Formula, Space group, System, Method, Remark, Result
clean Ru(0001), -, "reaction Si(nPr)(OMe)3 → C6H15O3Si* + H* (by C-H scission; Si(nPr)(OMe)3 = trimethoxy(propyl)silane), surface cell area 1.01 nm², p = 10 Pa", transition-state theory on r2SCAN+rVV10, this method missed its lab check on sticking probabilities; with estimated vibrations, "Arrhenius activation energy at 250 °C, relative to the adsorbed state 0.33 eV; log10 of the attempt frequency for reaction from the adsorbed state in s⁻¹ at 250 °C 11.0; log10 of the first-order rate constant for reaction of the adsorbed species, in s⁻¹, at 250 °C 7.8; lg(k_rev/s⁻¹), T = 250 °C 3.2; log10 of the reaction probability per surface collision at 250 °C 0.0"
surface decomposition of AlHCl* to AlH* + Cl* on the Al termination of RuAl(100), -, -, optB88-vdW//rev-vdW-DF2, the same calculation in rev-vdW-DF2 missed its lab check, "intrinsic activation energy of the surface step, from the adsorbed reactant 0.47 eV"
delta-Ni3Sb, -, "r2SCAN-relaxed structure, a < c < b", DFT-PBEsol, -, G/A (ballistic) across (001) 0.849 ×10¹⁵ S/m²; G/A (ballistic) across (100) 0.973 ×10¹⁵ S/m²; G/A (ballistic) across (010) 0.728 ×10¹⁵ S/m²; G/A (ballistic) across (110) 0.915 ×10¹⁵ S/m²; G/A (ballistic) across (101) 0.954 ×10¹⁵ S/m²; G/A (ballistic) across (011) 0.785 ×10¹⁵ S/m²
ordered Hf0.5Zr0.5O2, "Cmmm, #65", W substituting for Zr, DFT-HSE06, "spin-orbit coupling matters here, and is left out; less sure for a partly filled d or f shell; the host's gap may be too narrow", trap level Et − Ev (+/2+) 3.02 eV; trap depth Ec − Et (+/2+) 2.30 eV; trap level Et − Ev (0/+) 3.63 eV; trap depth Ec − Et (0/+) 1.69 eV; trap level Et − Ev (−/0) 4.16 eV; trap depth Ec − Et (−/0) 1.16 eV
"As–Tc pair (neutral atoms, isolated)", -, "ΔE = E_pair − ΣE_atom, lowest electronic state identified", scalar-relativistic ωB97M-V, not checked against measurements, interaction potential at an internuclear distance of 0.3 Å 8912.9 eV; interaction potential at an internuclear distance of 0.35 Å 5960.5 eV; interaction potential at an internuclear distance of 0.4 Å 4140.7 eV; interaction potential at an internuclear distance of 0.45 Å 2998.8 eV; interaction potential at an internuclear distance of 0.5 Å 2173.7 eV; interaction potential at an internuclear distance of 0.6 Å 1144.9 eV
C2H6* dissociation to 2 CH3* on the Co/Si termination of CoSi2(110), -, -, harmonic transition-state theory on RPBE//rev-vdW-DF2, "the reactant is unbound in this method, so this means little", log10 of the forward rate constant in s⁻¹ at 200 °C -17.6; log10 of the forward rate constant in s⁻¹ at 300 °C -12.6; log10 of the forward rate constant in s⁻¹ at 400 °C -9.0
surface obtained by adsorbing 0.5 HCl per nm² on the bare (111) face of bixbyite-structured Y2O3, -, "reaction HCl(g) → HCl(surface, split or whole), 1.94 nm^2 surface supercell", (RPA+rSE)@PBEsol//r2SCAN+rVV10, not checked against measurements; rSE may overbind here, mean reaction energy between zero coverage and this coverage -3.30 eV
AlF2I* → AlF2* + I* step on the Al-terminated γ-TiAl(110) slab, -, -, rev-vdW-DF2, this method puts whole depositions too far uphill, reaction energy for separately adsorbed reactants and products 0.26 eV
dissociation of adsorbed SiCl2N(CH3)2 to adsorbed N(CH3)2 and SiCl2 on Si-terminated TiSi(210) (lattice constants b < c < a), -, -, rev-vdW-DF2, not checked against measurements, reaction energy for separately adsorbed reactants and products 0.37 eV
aqueous SiF2-O in the ring SiF2O(SiH2O)3, -, "dash indicates the target bond, before onset of attack", ωB97M-V/SMD//B3LYP-D4, -, Wiberg bond index of the Si–O bond to the leaving group 0.77; IAO charge on the central Si atom 2.09 e; IAO partial charge of the leaving oxygen atom -1.02 e; E_HOMO -10.868 eV; lowest virtual orbital energy εL (possibly a diffuse state) 0.735 eV
cleavage of the SiCl(CO)–Cl bond in gas-phase SiCl2(CO), -, -, PBE0-D3(BJ)//ωB97X-D3(BJ), not checked against measurements, bond dissociation energy at 0 K 3.57 eV
gaseous Mg(NHMe)2, -, name: bis(methylamido)magnesium, ωB97M-V//ωB97X-D3(BJ), -, "contribution of magnesium 3s atomic orbitals to the molecular orbital holding the excess electron in the relaxed anion 50 %; contribution of nitrogen 2s atomic orbitals to the molecular orbital holding the excess electron in the relaxed anion 6 %; contribution of nitrogen 2p atomic orbitals to the molecular orbital holding the excess electron in the relaxed anion 4 %; proportion of the additional electron's orbital in the relaxed negative ion not described by the free atoms' occupied shells 37 %; r_rms (added-electron orbital, anion at its optimized geometry) 2.8 angstrom"
cleavage of the IrF2Cl–F bond in gas-phase IrF3Cl, -, -, CCSD(T)//ωB97X-D3(BJ), not checked against measurements, bond dissociation energy at 0 K 3.41 eV
ordered In0.125Al0.875N, "Cm, #8", "Gd substituting for Al, ordered alloy, Wyckoff position 2a, coordinated by 4 N at an average distance of 1.91 Å", DFT-r2SCAN, -, "nearest-neighbor Gd-N distance (charge state +1) 2.20 angstrom; Gd displacement from the ideal lattice site, charge state +1 0.10 angstrom; nearest-neighbor Gd-N distance (charge state 0) 2.20 angstrom; Gd displacement from the ideal lattice site, charge state 0 0.04 angstrom"
wurtzite ZnO with Li on 8.33% of the cation sites and Sc on 8.33% of the cation sites, -, "stress-free, one quasi-random Zn40Li4Sc4O48 cell", DFT-r2SCAN, not checked against measurements, lattice parameter a 3.263 angstrom; lattice parameter c 5.155 angstrom
Rh(PF3)2 adsorbed on Al/Rh-terminated RhAl(110), -, -, rev-vdW-DF2, -, closest Rh(ads)–Al(surf) contact 2.42 angstrom; shortest bond from adsorbate Rh to surface Rh 2.83 angstrom; intra-adsorbate Rh–P bond length 2.20 angstrom; max. F-P bond length (adsorbate) 1.59 angstrom
amorphous Ga-Zn oxide (Ga:Zn = 5:1), -, "O atom (of a hydroxyl; neighbours Ga at 1.86 Å (which has 4 O), Ga at 1.90 Å (5 O); H at 0.983 Å; 0.98 Å from the defect) at interstitial H (charge +1; as a hydroxyl; nearest metals Ga at 2.4 Å, Ga at 2.6 Å, Ga at 2.6 Å, Ga at 2.8 Å and Ga at 3.4 Å)", DFT-r2SCAN, "not checked against measurements; a learned potential made the glass; includes a lasting rearrangement of the glass; without the cell's charged background, about 0.2 eV higher per unit of positive charge; with the core hole its sign may differ", O 1s BE shift (initial state only) vs. mean O BE of the defect-free film 0.61 eV; initial-state ΔBE(O 1s) vs. the same atom without the defect 0.57 eV
gas-phase ion-pair formation e⁻ + Sb(OMe)2 → Sb(OMe)⁻ + OCH3⁺ (rearranged) + e⁻, -, -, r2SCAN-D4//ωB97X-D3(BJ), not checked against measurements, thermochemical threshold Eth(0 K) 9.02 eV
an isolated pair of neutral Bi atoms, -, "lowest electronic state found, relative to the separate atoms", scalar-relativistic CCSD(T), not checked against measurements, interaction potential at an internuclear distance of 0.9 Å 742.7 eV; interaction potential at an internuclear distance of 1 Å 470.8 eV; interaction potential at an internuclear distance of 1.1 Å 301.6 eV
beta-gallium oxide, -, "defect pair of N substituting for O and N substituting for O, charge 0, on the O site with 3 Ga at 1.84 to 1.94 Å, atom: N with 1 N at 1.54 Å and 3 Ga at 1.94 to 2.03 Å, part of the defect", HSE06 ΔSCF on r2SCAN geometries, such values missed their lab check, N 1s core-level binding energy shift relative to substitutional N on the O site in charge state -1 2.92 eV
dissociation of an isolated WI2 molecule into WI and I⁻ upon capture of a free electron, -, -, PBE0-D3(BJ)//ωB97X-D3(BJ), not checked against measurements, thermochemical threshold Eth(0 K) 0.22 eV
otherwise hydrogen-terminated Si(110) surface, -, "band of the Si-H stretch of SiH bonded to three Si (one mode per cell) at the reacting site after the step SiH3* → SiH* + H2(g) (at two bonded surface atoms (Si-SiH3 and Si-H)), supercell cross-section 1.3 nm²", rev-vdW-DF2, not checked against measurements; the product may have lower forms, absolute IR intensity A per cell (E-field perpendicular to the surface) 5.3 km/mol
2H-tungsten diselenide, -, P substituting for W, DD-RSH-CAM, a charge may not be stable; this method missed its lab check, trap level Et − Ev (0/+) 0.02 eV; trap depth Ec − Et (0/+) 1.49 eV; trap level Et − Ev (−/0) 0.52 eV; trap depth Ec − Et (−/0) 0.99 eV
a-Si3N4 slab terminated by NH2 (4.3 nm⁻²) and NH (4.3 nm⁻²), -, "reaction CH3O3S* + H2 → MeSO3H + H* at a full inhibitor layer of methanesulfonic acid (bound by MeSO3H + NH2* → CH3SO3* + NH3; 3.4 per nm²), surface cell area 1.16 nm², p = 10 Pa", transition-state theory on rev-vdW-DF2//r2SCAN+rVV10, r2SCAN+rVV10 missed its lab check on layers' densities and losses; its edge-sharing tetrahedra may be unusually reactive; one patch of a glass that a learned potential made; the loss may only thin the layer; the slab has a lower form, "log10 of the net rate per site in s⁻¹ at 150 °C, ignoring competing reactions -23.0; log10 of the net rate per site in s⁻¹ at 250 °C, ignoring competing reactions -18.2; log10 of the net rate per site in s⁻¹ at 350 °C, ignoring competing reactions -15.0; log10 of the net rate per site in s⁻¹ at 450 °C, ignoring competing reactions -12.6"